At the r²SCAN level, Be2SnSiAs4 (space group I-4) shows a phonon cut-off frequency ν_max of 552 1/cm, an ωLO,max at Γ of 552 1/cm, an arithmetic mean of the phonon frequencies of 268 1/cm, a TD derived from the average phonon frequency of 514 K, a maximum phonon gap width Δω_max of 108 1/cm and a zero-point energy of 49.8 meV per atom.

At the r2SCAN+rVV10 level, monoclinic Na₃DyCl₆ (space group P2₁/c) (remark: without LO-TO splitting) shows a maximum zone-center phonon frequency (no LO-TO splitting) of 278 1/cm.

At the r2SCAN with spin–orbit coupling level, rhombohedral HgCdS₂ (space group R3m) (remark: The undoped crystal's own electrons and holes change the coefficient by 10 μV/K or more up to 10¹⁸ per cm³ at 600 K and up to 10¹⁹ at 900 K, and the second set's often at heavier doping and lower temperature too. Those values, of which some even have their sign reversed, hang on the gap, and on giving electrons and holes the same relaxation time. r2SCAN usually makes a gap too narrow. HSE06 gives these bands a gap of 1.11 eV) shows a S (undoped, τ ∝ 1/DOS, 300 K) of -812 μV/K, a S (undoped, τ ∝ 1/DOS, 600 K) of -378 μV/K and a S (undoped, τ ∝ 1/DOS, 900 K) of -238 μV/K.

According to r2SCAN+rVV10, tetragonal SrSe₂ (space group I4/mcm) (remark: without LO-TO splitting) has a maximum zone-center phonon frequency (no LO-TO splitting) of 269 1/cm.

According to r²SCAN, tetragonal HZO (space group I4₁md) (remark: without LO-TO splitting) has a maximum zone-center phonon frequency (no LO-TO splitting) of 790 1/cm.

At the r²SCAN level, Y2Ti4O11 (space group C2/c) shows an rms vibrational amplitude of yttrium along a single axis at T = 298 K of 0.074 angstrom, an rms vibrational amplitude of titanium along a single axis at T = 298 K of 0.068 angstrom and an rms vibrational amplitude of oxygen along a single axis at T = 298 K of 0.081 angstrom.

At the r²SCAN level, monoclinic Ba₂Ru₃O₁₀ (space group C2/m) shows a V/N of 14.2 Å³/atom.

At the r²SCAN level, otavite (CdCO3) (space group R-3c) shows a square root of the 1D mean-square displacement of C at 0 K of 5.2 pm, a square root of the 1D mean-square displacement of C at 300 K of 9.0 pm, a square root of the 1D mean-square displacement of O at 0 K of 6.3 pm, a square root of the 1D mean-square displacement of O at 300 K of 11.1 pm, a square root of the 1D mean-square displacement of Cd at 0 K of 3.9 pm and a square root of the 1D mean-square displacement of Cd at 300 K of 9.1 pm.